Computed values

Within PBEsol, orthorhombic TiCoGe (Pnma, orthorhombic) is found to have a DOS near EF (about ±0.4 eV) of 0.769 states/eV per atom.